Simulation summary

| formula | space group | system | theory | DOS within ~0.4 eV of EF [states/eV per atom] |
|---|---|---|---|---|
| MgAu5As | P4/mmm, tetragonal | silver replacing gold (Ag_Au) (10-fold site), 1 out of 20 | HISS | 0.307 |